Simulation summary

Calculations on a sheet of TaWS4 (Pm) (2 layers) with LDA yield an electron work function of 6.18 eV.
Calculations on the (010) surface of C54 TiSi2 (Fddd) (12.3 Å film) with PBEsol yield an electron work function of 4.64 eV. When TiSi2 (Fddd) is measured, the work function is 3.95 eV.
With WC, we obtain for the (100) surface of Pt2GeSi (Pmn21) (7.2 Å film) an electron work function of 4.83 eV.
Calculations on a (10-10) slab of hexagonal BaTl₂ intermetallic (No. 194) (9.1 Å thin film) with LDA yield an electron work function of 4.16 eV.
With LDA, we obtain for the (100) surface of PtNiSi2 (Pmn21) (7.0 Å film) an electron work function of 5.11 eV.
With PBEsol, we obtain for a (10-10) slab of trigonal HfZr₂CN₂ (No. 164) (8.4 Å thin film) an electron work function of 3.64 eV.
With WC, we obtain for a (10-10) film of AgTiGe (about 12 Å thick (on the ordered crystal's own axes), with Zn for the outermost Ag) an electron work function of 3.78 eV.
With PBEsol, we obtain for the (11-20) surface of Ti2OS2 (P-6m2) (10.0 Å film) an electron work function of 4.54 eV.